Calculated properties

When the (110) AlOTi3 surface (space group Cmcm, orthorhombic) (5.8 Å thick film) is calculated with HSEsol, the work function is 3.59 eV. When the (10-10) surface of Mg4Pd2Ag3 (space group P-3m1) (7.8 Å film) is calculated with DFT-r2SCAN, the work function is 3.99 eV. When the (100) CaIn2Ni2 surface (space group I4/mmm, tetragonal) (8.6 Å thick film) is calculated with DFT-PBEsol, the work function is 4.00 eV. When a slab cut parallel to the (110) plane of AlCuMnPt (ca. 11 Å thick) is calculated with HISS, the work function is 4.60 eV. We ran rMGGAC on the (100) AsSn surface (space group I4mm, tetragonal) (9.9 Å thick film) and found that its work function is 5.09 eV. We ran DFT-r2SCAN on the (110) surface of ScZrIrAg (space group F-43m) (7.0 Å film) and found that its work function is 3.87 eV. When the (100) surface of CrRu2 (space group C2/m) (9.3 Å film) is calculated with DFT-HSE06, the work function is 4.33 eV. When the (001) Ga2PtZr surface (space group Pnma, orthorhombic) (9.8 Å thick film) is calculated with DFT-r2SCAN, the work function is 4.01 eV.